DFT results

Task: estimate the r2SCAN meta-GGA result for bismuth on the titanium site (BiTi) in ilmenite-type TiNiO$_3$ (dopant: Bi, 7.14%) (remark: not the ground state; doubtful: the run may have ended in a false, metastable or unconverged electronic or spin state).
Answer: total magnetization of the cell 29 Bohr magnetons and largest atomic spin magnetic moment 1.644 Bohr magnetons

Task: estimate the PBEsol+D3(BJ) result for a La$_2$Mg(001) slab (Cmcm) (thickness t = 14.3 Å) (remark: doubtful: the cells may differ in a second way, such as a distortion that only some of them made, so their differences needn't come from the stated change).
Answer: electron work function 3.1 eV

Task: estimate the HSE06 hybrid DFT result for neutral zirconium on the germanium site (ZrGe) in Zr$_5$Ge$_2$Sb (Fmmm) (32-atom cell, chemical potentials of the pure elements) (remark: doubtful: it includes the strain energy of another functional's geometry).
Answer: defect formation enthalpy ΔH$_f$ 3.5 eV

Q: What does rVV10 give for arsenic on the selenium site (AsSe) in Zn$_4$SeTe$_3$ (P-43m) (sublattice concentration 1/4) (remark: doubtful: it includes the strain energy of another functional's geometry)?
A: The substitutional energy is 1.4 eV.

Task: estimate the DFT (PBEsol) result for a VTiHf$_2$N$_4$(11-20) slab (R-3m) (thickness t = 4.6 Å).
Answer: electron work function 3.5 eV

Task: estimate the MS-B86bl result for tin on the germanium site (SnGe) in GeSi$_7$ (Pmn2$_1$) (sublattice concentration 1/4) (remark: doubtful: the cell isn't fully relaxed).
Answer: substitutional energy 0.6 eV

Task: estimate the SevenNet-l3i5 (machine-learned potential) result for RuTiScLiO$_6$ (P2$_1$).
Answer: formation energy per atom -2.4 eV per atom

Q: What does r2SCAN+D3(BJ) give for Pt$_3$VS$_3$Se$_5$ (Cm)?
A: The electronic density of states near the Fermi level (within about 0.4 eV) is 0.278 states/eV per atom, the spin polarization ratio near the Fermi energy is 52.69 % and the largest atomic spin magnetic moment is 1.402 Bohr magnetons.

Q: What does r2SCAN+SOC give for Ga$_3$Ta$_4$Hf$_4$Si (P2) (remark: doubtful: it includes the strain energy of another functional's geometry)?
A: The formation energy per atom is -0.5 eV per atom.

Q: What does HSE06 hybrid DFT give for the (10-10) surface of Ag3ZnAl6 (P-3m1) (7.6 Å film)?
A: The calculated band-gap energy is 0.0 eV.

Task: estimate the r2SCAN meta-GGA result for scandium on the platinum site (Sc$_\text{Pt}$) (site 2 of 2) in D022 Pt$_3$V (I4/mmm) (sublattice concentration 1/27).
Answer: substitutional energy -1.6 eV

Q: What does SevenNet-l3i5 (machine-learned potential) give for hafnium on the gadolinium site (HfGd) in pyrochlore Ti$_2$Gd$_2$O$_7$ (sublattice concentration 1/8)?
A: The substitutional energy is 0.4 eV.

Task: estimate the PBEsol+SOC result for AlAg$_2$Co$_3$ (C2/m).
Answer: electronic density of states near the Fermi level (within about 0.2 eV) 0.865 states/eV per atom, largest atomic spin magnetic moment 1.693 Bohr magnetons and largest absolute orbital contribution to an atom's magnetic moment 0.089 Bohr magnetons

Task: estimate the DFT (PBEsol) result for gallium on the boron site (GaB) in AlBNP (Pmc2$_1$) (sublattice concentration 1/8).
Answer: substitutional energy 0.4 eV

Q: What does r2SCAN+SOC give for a BiCs$_2$F$_6$(111) slab (Fm-3m) (thickness t = 10.7 Å) (remark: doubtful: it includes the strain energy of another functional's geometry)?
A: The E$_{surf}$ is 0.1 J/m^2.

Task: estimate the optB88-vdW result for VNbO$_4$ (Cmcm).
Answer: electronic density of states near the Fermi level (within about 0.4 eV) 0.484 states/eV per atom, spin polarization ratio near the Fermi energy 98.81 % and largest atomic spin magnetic moment 1.776 Bohr magnetons

Q: What does r2SCAN meta-GGA give for Ga$_6$NSbP$_2$As$_2$ (Pm)?
A: The volume per atom is 21 A^3/atom.

Task: estimate the r2SCAN meta-GGA result for the neutral point defect Ge_Al (4-fold site) in LaAgAl4Ge2 (lanthanum silver aluminum germanide) (R-3m, rhombohedral) (32-atom simulation cell, with respect to the elemental phases).
Answer: defect formation enthalpy ΔH$_f$ 1.1 eV

Q: What does r2SCAN meta-GGA give for a neutral Ga vacancy (next to 3 N) in Ga3N2P (P3m1) (24-atom cell)?
A: The average outward movement of the atoms coordinating the defect site is 0.186 angstrom and the largest displacement magnitude among host-lattice atoms is 0.279 angstrom.

Q: What does r2SCAN meta-GGA give for SnNi$_4$Sr$_2$As$_3$ (P-4m2)?
A: The a-axis length is 4.242 angstrom and the lattice parameter c is 9.960 angstrom.

Q: What does PBEsol+DMFT give for a Ni$_2$HfAs$_2$(11-20) slab (P-3m1) (thickness t = 5.9 Å)?
A: The maximum PM-phase persistent d-shell moment is 0.107 Bohr magnetons, the largest instantaneous d-electron local moment is 1.012 Bohr magnetons and the quasiparticle mass renormalisation is 1.279.

Task: estimate the r2SCAN meta-GGA result for indium on the silicon site (InSi) (next to 1 Mo, 5 Pt and 2 Si) in Pt$_2$MoSi$_3$ (Pmc2$_1$) (sublattice concentration 1/12).
Answer: substitutional energy 1.0 eV

Task: estimate the HSE06 hybrid DFT result for a Cu$_2$BeBr$_4$(100) slab (I-42m) (thickness t = 14.0 Å).
Answer: E$_{surf}$ 0.1 J/m^2

Q: What does PET-OMat-S+D3(BJ) (machine-learned potential) give for neutral titanium on the tin site (TiSn) in SnTiS$_4$ (P-3m1) (36-atom cell, chemical potentials of the pure elements)?
A: The defect formation enthalpy ΔH$_f$ is -2.1 eV.